{"compound": "Ti solute at the Ir(111)∥BLG coincidence-lattice interface", "system": "area per solute 0.83 nm², commensurate at 13:16 surface cells, twist angle of 13.9°, in-plane strains of -0.5% and -0.5% in the graphene", "method": "r²SCAN+rVV10", "remark": "not checked against measurements; an idealized interface, with no sites tried inside the graphene", "E_seg^FS, solute from a bulk substitutional site in Ir to the Ir fracture surface (negative = binding) [eV]": -0.54}
{"compound": "Sn-doped Ir Σ5 (310)[001] symmetric tilt grain boundary (fcc)", "system": "one solute per 0.94 nm² of boundary area", "method": "r2SCAN", "remark": "not checked against measurements", "E(solute at its as-cleaved free-surface site) − E(solute on a substitutional site in bulk Ir) [eV]": -2.46}
{"compound": "W at the coincidence interface of Ir(111) with N-terminated wurtzite AlN(000-1)", "system": "one solute atom per 0.77 nm², matched at 4:3 surface cells, rotated by 30°, AlN strained by 1% and 1%", "method": "r2SCAN", "remark": "not checked against measurements; an idealized interface, with no sites tried inside the AlN; the fracture surfaces are metastable; includes a transfer of charge that parted faces wouldn't have", "free-surface segregation energy of a solute from a substitutional site in bulk Ir to the AlN fracture surface (negative if bound) [eV]": -0.13}